At the PBEsol on r²SCAN geometries level, substitutional Ge on the Ta site in amorphous Ta<sub>40</sub>W<sub>35</sub>Si<sub>25</sub> (unweighted average over sites) (remark: not checked against measurements; a learned potential made the glass; only 2 sites gave a value) shows a substitutional defect formation energy (bulk Ge and bulk Ta reservoirs) of 1.12 eV.

At the r²SCAN+rVV10 on rescaled rev-vdW-DF2 geometries level, Rh substituting for one Si atom at a depth of 2.8 Å in Si/Ti-terminated C54-TiSi<sub>2</sub>(131) (unit cell with a < b < c) (remark: the same calculation in rev-vdW-DF2 missed its lab check on pure metals) shows an E<sub>sub</sub> (Rh replacing Si, solid Rh and Si as references) of 0.41 eV and a segregation energy E<sub>seg</sub> with respect to the same type of site at a depth of 4.6 Å (negative if this site is favoured) of -0.64 eV.

At the RPBE on rescaled rev-vdW-DF2 geometries level, Mo in place of one Al atom in the top plane of the Al-terminated NiAl(100) surface (remark: the same calculation in rev-vdW-DF2 missed its lab check on pure metals; the clean slab may be magnetic) shows an E<sub>sub</sub> (Mo replacing Al, solid Mo and Al as references) of 1.90 eV.

According to RPBE on rescaled rev-vdW-DF2 geometries, Pd_Si in CoSi(100) (Co/Si-terminated, site depth 4.4 Å) (remark: the same calculation in rev-vdW-DF2 missed its lab check on pure metals; the clean slab may be magnetic) has an E<sub>sub</sub> (Pd replacing Si, solid Pd and Si as references) of 2.10 eV.

At the PBEsol on r²SCAN geometries level, substitutional Sb on the Ru site in amorphous Ru<sub>72</sub>B<sub>28</sub> (unweighted average over sites) (remark: not checked against measurements; a learned potential made the glass) shows a substitutional defect formation energy (bulk Sb and bulk Ru reservoirs) of 0.69 eV.

At the RPBE on rescaled rev-vdW-DF2 geometries level, Ir_Ti in Ti<sub>5</sub>Si<sub>3</sub>(0001) (Si/Ti-terminated, site depth 3.8 Å) (remark: the same calculation in rev-vdW-DF2 missed its lab check on pure metals) shows an E<sub>sub</sub> (Ir replacing Ti, solid Ir and Ti as references) of -0.25 eV.

At the RPBE on rescaled rev-vdW-DF2 geometries level, substitutional Nb at a site 1.8 Å below the Cu(100) surface (remark: the same calculation in rev-vdW-DF2 missed its lab check on pure metals) shows an E<sub>sub</sub> (Nb replacing Cu, solid Nb and Cu as references) of 1.01 eV and a segregation energy E<sub>seg</sub> with respect to the same type of site at a depth of 5.4 Å (negative if this site is favoured) of -0.06 eV.

According to BEEF-vdW on rescaled rev-vdW-DF2 geometries, Ir substituting for one Si atom in the outermost atomic layer of Si-terminated Mo<sub>3</sub>Si(110) (remark: the same calculation in rev-vdW-DF2 missed its lab check on pure metals) has an E<sub>sub</sub> (Ir replacing Si, solid Ir and Si as references) of 1.69 eV and a segregation energy E<sub>seg</sub> with respect to the same type of site at a depth of 3.2 Å (negative if this site is favoured) of 0.62 eV.

At the rev-vdW-DF2 level, the Pd_Ir defect 0.8 Å beneath the Si-terminated (011) surface of IrSi (cell edges b₀ < a₀ < c₀) (remark: this method missed its lab check on pure metals) shows an E<sub>sub</sub> (Pd replacing Ir, solid Pd and Ir as references) of -0.37 eV and a segregation energy E<sub>seg</sub> with respect to the same type of site at a depth of 3.5 Å (negative if this site is favoured) of -0.21 eV.

According to RPBE on r²SCAN geometries, substitutional Pt on the W site in amorphous W<sub>4</sub>N (unweighted average over sites) (remark: not checked against measurements; a learned potential made the glass) has a substitutional defect formation energy (bulk Pt and bulk W reservoirs) of -0.28 eV.

According to RPBE on rescaled rev-vdW-DF2 geometries, I at one Si site 2.7 Å deep in the Si-terminated hexagonal MoSi<sub>2</sub>(10-11) slab (remark: the same calculation in rev-vdW-DF2 missed its lab check on pure metals; metastable, as a structure with a displaced host atom lies over 1 eV lower) has an E<sub>sub</sub> (I from HI(g) − ½H<sub>2</sub>(g), Si to Si(s)) of 4.46 eV and a segregation energy E<sub>seg</sub> with respect to the same type of site at a depth of 4.5 Å (negative if this site is favoured) of -0.55 eV.

At the r²SCAN+rVV10 on rescaled rev-vdW-DF2 geometries level, Nb in place of one Ta atom 4.6 Å below the Ta(110) surface (remark: the same calculation in rev-vdW-DF2 missed its lab check on pure metals) shows an E<sub>sub</sub> (Nb replacing Ta, solid Nb and Ta as references) of 0.00 eV.

At the PBEsol on r²SCAN geometries level, Sn on W's site in amorphous W64B20N16 (mean over sites) (remark: not checked against measurements; a learned potential made the glass) shows a substitutional defect formation energy (bulk Sn and bulk W reservoirs) of 2.36 eV.

At the r²SCAN+rVV10 on rescaled rev-vdW-DF2 geometries level, substitutional Ti at a site 0.3 Å below the Ru(10-11) surface (remark: the same calculation in rev-vdW-DF2 missed its lab check on pure metals) shows an E<sub>sub</sub> (Ti replacing Ru, solid Ti and Ru as references) of -1.38 eV and a segregation energy E<sub>seg</sub> with respect to the same type of site at a depth of 4.4 Å (negative if this site is favoured) of -0.22 eV.

According to DFT (r2SCAN), Ga on Ni's site in amorphous Ni50Ta50 (mean over sites) (remark: not checked against measurements; a learned potential made the glass; only 2 sites gave a value) has a substitutional defect formation energy (bulk Ga and bulk Ni reservoirs) of -0.06 eV.

At the RPBE on rescaled rev-vdW-DF2 geometries level, a single Pt-for-Si substitution 3.4 Å under the mixed Si–Ti termination of TiSi(210) (a > c > b) (remark: the same calculation in rev-vdW-DF2 missed its lab check on pure metals) shows an E<sub>sub</sub> (Pt replacing Si, solid Pt and Si as references) of 0.31 eV and a segregation energy E<sub>seg</sub> with respect to the same type of site at a depth of 5.0 Å (negative if this site is favoured) of -0.05 eV.